Calculated properties

Rb2KTlBr4 (P2/m); N12 (remark: without LO-TO splitting); top optical phonon 110 cm-1
CsKNaLiTe2 (Pmm2, #25); vdW-DF2; volume 38 Å³/atom
KCsS (P63/mmc, #194); TPSS; calculated band gap 1.9 eV
Na2LiRhH6 (Fm-3m, #225); DFT (PBEsol); shear modulus (Hill average) 33.82 GPa; Young's modulus (Hill average) 80.17 GPa; elastic constant C11 81.94 GPa; elastic constant C12 22.74 GPa; elastic constant C44 36.96 GPa; Poisson's ratio (Hill average) 0.185
CsMg4Bi3 (P4/mmm); DFT (LDA); calculated band gap 0.4 eV
ZrTiSi2 (Pmn21, #31); r²SCAN+rVV10; calculated band gap 0.0 eV
ZrZnIn (P63/mmc); DFT (r2SCAN) (remark: doubtful); Drude plasma energy (in the basal plane) 3.316 eV
CoNi3 (R-3m), +0.8% biaxial strain in the (0001) plane; HISS; density of states within about 0.2 eV of the Fermi level 0.279 states/eV per atom; spin polarisation near the Fermi level -25.87 %; largest spin moment on one atom 1.994 μB; energy relative to the unstrained cell 1.001 meV/atom; mean in-plane stress, positive in tension 1.652 GPa; vs expt.: unstrained CoNi3 (Fm-3m): ordered moment = 1.9 μB (for Co, neutron diffraction)